First-principles data

We ran r2SCAN-D4//ωB97X-D3(BJ) on the gas-phase silylation Ti(N(CH3)2)2Cl2 + Si2H6 → Ti(N(CH3)2)(SiH3)Cl2 + SiH3N(CH3)2 (remark: not checked against measurements) and found that its Δ<sub>r</sub>H(298 K) is 79.3 kJ/mol.

When Na interstitial at the Cd-core 30° Shockley partial dislocation in cadmium(II) telluride [F-43m, cubic] (Burgers vector 1/6⟨112⟩, line along ⟨110⟩, glide plane (111), core structure: glide set, unreconstructed, one defect per 18.5 Å of line) is calculated with r²SCAN (remark: this method missed its lab check in Si; includes the potential of a charged line, which depends on the cell), the defect–dislocation binding energy at E<sub>F</sub> = E<sub>V</sub> + 0.36 eV, positive for attraction is -0.10 eV and the defect–dislocation binding energy at E<sub>F</sub> = E<sub>V</sub> + 1.12 eV, positive for attraction is 0.43 eV.

We ran optB86b-vdW on r2SCAN geometries on Be impurity in titanium disilicide [Fddd, orthorhombic] (chemical-potential range limited by precipitation of the pure elements or by vacancies forming spontaneously, without other compounds as competing phases) (remark: the same calculation in r2SCAN missed its lab check) and found that its Q (V_Si mechanism, equilibrium, Ti-rich, from the most stable site) is 2.36 eV and its activation energy for Si-vacancy-mediated diffusion at equilibrium under Si-rich conditions, referenced to the most stable site is 3.41 eV.

We ran HSE06 on gadolinium replacing aluminum (Gd<sub>Al</sub>) in YAG (yttrium aluminium garnet) [Ia-3d, cubic] (lattice site of multiplicity 16 and Wyckoff letter a, bonded to 6 O, bond lengths averaging 1.92 Å) (remark: this charge state isn't settled) and found that its shortest Gd–O separation, defect charge +2 is 2.15 Å, its off-centre displacement of the Gd atom at charge +2 is 0.12 Å, its shortest Gd–O separation, defect charge 0 is 2.21 Å and its off-centre displacement of the Gd atom at charge 0 is 0.00 Å.

We ran DD-PBE0 on HSE06 geometries on Al on Hf's site next to Ti on Hf's site in HfO2 [Pca21] (charge 0, spin 1/2, about C1 symmetry, nucleus: O with 1 Ti at 1.84 Å and 2 Hf at 2.23 to 2.37 Å, 2.76 Å from the atom with the most spin) (remark: a lower, rearranged state exists; the electron may be partly the host's own) and found that its Fermi contact hyperfine coupling a<sub>iso</sub> of ¹⁷O is -6.74 MHz, its A<sub>dip</sub>(¹⁷O) (A∥ = A<sub>iso</sub> + 2A_dip) is -5.96 MHz, its quadrupolar coupling constant χ of oxygen-17 is 2.00 MHz and its atomic spin population (Voronoi partitioning) is 0.034 electrons.

We ran LAK on r2SCAN geometries on an O atom (bonded to 4 In; 3.07 Å from the defect) at an O vacancy holding one H (charge +1; as H on metal; the missing O was bonded to 2 In, 1 Ga and 1 Zn; nearest metals Ga at 1.8 Å, Zn at 2.3 Å, In at 2.6 Å, In at 2.9 Å and In at 3.1 Å) in non-crystalline In–Ga–Zn oxide with [In]:[Ga]:[Zn] = 3:1:1 (remark: such values missed their lab check; a learned potential made the glass) and found that its ¹⁷O QCC (C_Q) is 2.27 MHz.

When an O atom (bonded to 2 In and 2 Zn; 2.86 Å from the defect) at an O vacancy with one H 2.0 Å away (charge -1; as H on metal; the missing O was bonded to 1 In and 3 Zn; the metals nearest to the vacant site are In at 1.6 Å, Zn at 1.9 Å, Zn at 2.1 Å, Zn at 2.6 Å and Zn at 3.3 Å) in amorphous In-Zn-O with In:Zn = 1:1 is calculated with HSE06 on r2SCAN geometries (remark: such values missed their lab check; a learned potential made the glass; it may ionize in a larger cell; metals trap two of the electrons, and in HSE06 such forms are almost never as stable as charge +1), the ¹⁷O QCC (C_Q) is 1.25 MHz.

We ran PBEsol on an anatase cell of 16 TiO<sub>2</sub> units with 2 Y and 1 Mo occupying Ti positions (lowest-energy config. found, stress σ = 0, s.g. P1, ideal anatase axes a ≤ b) (remark: not checked against measurements) and found that its unit cell parameter a is 3.778 Å, its lattice parameter b is 3.833 Å, its c is 10.022 Å, its formula-unit volume is 36.29 Å^3 and its largest absolute difference between a cell angle and 90° is 0.2 °.

We ran HSE06//r2SCAN+rVV10 on the reaction O(surface) + Cl2(g) → 2 Cl(surface) + 1/2 O2(g) on chlorine-modified α-quartz SiO<sub>2</sub>(0001), obtained from the bare siloxane-terminated surface by replacing 7.0 O/nm² with 2 Cl apiece (lateral cell area of 1.44 nm²) (remark: not checked against measurements; a rebuilt layer, which a real surface needn't reach) and found that its mean differential reaction energy over the range from zero to this coverage is 0.81 eV.

When titanium replacing aluminum adjacent to lithium replacing aluminum (Ti<sub>Al</sub>–Li<sub>Al</sub>) in aluminium nitride (charge +1, spin 1, about C1 symmetry, nucleus: Al with 4 N at 1.86 to 1.89 Å, 1.89 Å from the atom with the most spin) is calculated with DD-PBE0 on HSE06 geometries (remark: the ground state is unsure; the isotropic part lacks core polarization), the ²⁷Al isotropic hyperfine coupling constant is -13.4 MHz and the ²⁷Al anisotropic hyperfine constant b (A∥ = a + 2b) is 0.50 MHz.

We ran r2SCAN ΔSCF on r2SCAN+rVV10 geometries on an N atom (bonded to 2 C and Hf; one of 4 alike) of intact adsorbed Hf(NEtMe)4 on Si(100)-(2×1) slab with one OH at the same end of every dimer in a row and one H at the opposite end (0.42 nm⁻² coverage) (remark: its lab check passed, but had no case like this; the surface is metastable, as it has a lower form; at best metastable, as a reacted form is lower) and found that its E<sub>B</sub>(N 1s) (adsorbate-free surface E<sub>vac</sub> = 0, calibrated to one experimental line) is 402.33 eV.

We ran r²SCAN on a Zn atom (bonded to 4 O; 3.98 Å from the defect) at an O vacancy holding two H (charge +2; as one H on metal and a hydroxyl; the missing O was bonded to 1 Ga and 3 Zn; nearest metals Ga at 1.7 Å, Zn at 2.3 Å, Zn at 2.8 Å, Zn at 3.0 Å and Zn at 3.4 Å) in amorphous Ga-Zn-O with Ga:Zn = 1:2 (remark: not checked against measurements; a learned potential made the glass; without the cell's charged background, about 0.2 eV higher per unit of positive charge; with the core hole its sign may differ) and found that its initial-state Zn 1s core-level shift (CLS) from the mean Zn binding energy in the defect-free film is 0.31 eV and its defect-induced initial-state shift in the Zn 1s binding energy of the same atom is 0.25 eV.